First-principles data

Task: estimate the DFT (r2SCAN) result for a Zn atom (bonded to 5 O; to 4 O without the defect; 3.71 Å from the defect) at an O vacancy holding one H (charge -1; as H on metal; the missing O was bonded to 1 In and 2 Ga; nearest metals Ga at 1.5 Å, Zn at 1.6 Å, Zn at 2.3 Å, Ga at 2.5 Å and Ga at 3.0 Å) in a-InGaZnO4 (remark: such values missed their lab check; a learned potential made the glass; metals trap two of the electrons, and in HSE06 such forms are almost never as stable as charge +1).
Answer: C_Q (e²qQ/h) of ⁶⁷Zn 21.0 MHz and electric-field-gradient (EFG) asymmetry η 0.87

Task: estimate the scalar-relativistic r²SCAN result for an isolated system of one neutral aluminum atom and one neutral phosphorus atom (lowest electronic state found, positive if the P end is positive).
Answer: dipole moment function μ(R) at R = 0.4 Å -0.37 D, dipole moment function μ(R) at R = 0.45 Å -2.45 D, dipole moment function μ(R) at R = 0.5 Å -0.58 D, dipole moment function μ(R) at R = 0.6 Å -0.66 D, dipole moment function μ(R) at R = 0.7 Å -0.76 D and dipole moment function μ(R) at R = 0.8 Å -0.80 D

Task: estimate the rev-vdW-DF2//r²SCAN+rVV10 result for butanal adsorbed on 4H-SiC(0001), with one OH on each top Si atom (coverage 1.02 per nm², intact) (remark: not checked against measurements; an idealized termination).
Answer: electronic adsorption energy ΔE_ads, exothermic negative -0.42 eV

Task: estimate the ωB97M-V//ωB97X-D3(BJ) result for the gas-phase dissociation ZnH(NEt2)⁺ → Zn(NEt2) + H⁺ (remark: not checked against measurements).
Answer: dissociation energy D_0 9.65 eV